Calculated properties

We ran B2GP-PLYP-D3(BJ)//ωB97X-D3(BJ) on the gas-phase dissociative electron attachment e⁻ + ZnEt(OH) → Zn(OH)⁻ + C2H5 (remark: not checked against measurements) and found that its 0 K thermochemical threshold energy is 1.41 eV.
We ran PBE0-D3(BJ)//ωB97X-D3(BJ) on ion-pair dissociation of gaseous TiH into Ti⁺ and H⁻ by electron impact (remark: not checked against measurements) and found that its 0 K thermochemical threshold energy is 8.39 eV.